Simulation summary

When the reaction Ir(C2H4)2(acac)* + O* → Ir(CH3C(O)CC(CH3)O)(C2H4)2* + OH* on Ir(211) precovered with 7.7 O per nm² (1.82 nm² cell, acac: acetylacetonate) is calculated with optB88-vdW//rev-vdW-DF2 (remark: the same calculation in rev-vdW-DF2 missed its lab check on clean surfaces' barriers; the barrier may be too high, as the path starts above the reactants' lowest state), the barrier height from the separately adsorbed reactants is 2.72 eV.